Task: estimate the GGA-PBE result for Sc2AlN3 in C2/m.
Answer: formation energy -1.57 eV/atom

Experiment gives AlAs (F-43m) an ionisation energy of 6 eV.
Q: What does MS2 give for wurtzite aluminium arsenide(11$\bar{2}$0) surface (12.1 Å thin film)?
A: The ionization energy is 5.66 eV.

Q: What does GGA-PBEsol give for monoclinic ordered NiGe$_{0.5}$Si$_{0.5}$ in P2$_1$/m, #11?
A: The lattice constant a is 5.177 Å, the lattice constant b is 3.415 Å, the lattice constant c is 5.641 Å and the β of the conventional cell is 90.08 °.

Task: estimate the PET-MAD-S 1.6 (machine-learned potential) result for hexagonal HfMoN$_2$ in P$\bar{6}$m2, #187.
Answer: elastic constant C44 138.6 GPa, Poisson's ratio (Hill average) 0.225, longitudinal speed of sound in a polycrystal 6.131 km/s, transverse speed of sound in a polycrystal 3.653 km/s and elastic Debye temperature 543.8 K

Task: estimate the GGA-PBE result for the (110) surface of InBi in F-43m (9.7 Å film).
Answer: surface energy 0.25 J/m2

Q: What does SevenNet-l3i5 (machine-learned potential) give for trigonal Al$_2$AsGaSr in P3m1, #156?
A: The bulk modulus is 49 GPa.

Task: estimate the GGA-PBEsol result for the point defect Ge$_{Al}$ in 3R-copper aluminum dioxide (1/7 substitution).
Answer: lattice constant a 2.858 Å, lattice constant c 17.20 Å, mean distance from the doped site to its 6 nearest neighbours 1.934 Å and change in volume per atom 2.137 %

Task: estimate the HSE06@PBE result for the (001) surface of Ruddlesden-Popper Ba2SnO4 in I4/mmm (13.3 Å film).
Answer: calculated smallest direct gap 4.022 eV